Calculated properties

When a CuAl3As2Se2(001) slab (space group P-4m2, #115) (outermost layer a half layer of Cu, subsurface Se, from the bulk band edges) is calculated with HSE06, the ionization potential is 5.45 eV.